DFT results

Calculations on ZnMoO4 (space group P63mc, No. 186) with r²SCAN yield a net moment of 0.00 μB per atom.